{"formula": "V₂Fe₃S₄", "sg": "Cm, No. 8", "xc": "DFT (r2SCAN)", "remark": "doubtful: it includes the strain energy of another functional's geometry", "energy relative to the composition-weighted average of V₅S₄ and Fe₅S₄ in their I4/m forms [meV atom⁻¹]": -32.00}